Calculated properties

At the DFT (r2SCAN) level, rhodium in Fm-3m (under uniaxial compression along [110], all other stress components relaxed) (remark: past the first instability in r2SCAN) shows a separation r(Rh–Rh) of the neighboring atoms pulled apart most under compression to 19% strain of 2.889 Å, a separation r(Rh–Rh) of the neighboring atoms pulled apart most under compression to 20% strain of 2.916 Å and a separation r(Rh–Rh) of the neighboring atoms pulled apart most under compression to 22% strain of 2.961 Å.